Simulation summary

PBEsol predicts that FeNi2Ge3 (Pnma) has a magnetic moment of 0.00 Bohr magnetons per atom.
r²SCAN predicts that Cu2HfO3 (C2/c) has a magnetic moment of 0.00 Bohr magnetons per atom.
r²SCAN gives Cs14(Te3)(PO4)4 (P1) a magnetic moment of 0.00 Bohr magnetons per atom.
r²SCAN predicts that Sc2TiAl (Cmcm) (remark: the magnetic order is undecided) has a magnetic moment of 0.62 Bohr magnetons per atom.
r²SCAN gives Zr2VSi (I4/mmm) a magnetic moment of 0.00 Bohr magnetons per atom.
r²SCAN predicts that Ta2ON2 (Pbca) has a magnetic moment of 0.00 Bohr magnetons per atom.
r²SCAN predicts that Ti2Mn3Fe (R-3m) has a magnetic moment of 0.90 Bohr magnetons per atom.
r²SCAN+rVV10 gives HfZrSn2O6 (Pc) a magnetic moment of 0.00 Bohr magnetons per atom.
r²SCAN predicts that RuB3 (Pmmn) has a magnetic moment of 0.00 Bohr magnetons per atom.
r²SCAN gives NbCoC (P4/mmm) (remark: the magnetic order is undecided) a magnetic moment of 0.50 Bohr magnetons per atom.
r²SCAN predicts that ZrTa2Zn (F-43m) has a magnetic moment of 0.00 Bohr magnetons per atom.
HSEsol gives Rb3Nb2S11 (P21/c) a magnetic moment of 0.00 Bohr magnetons per atom.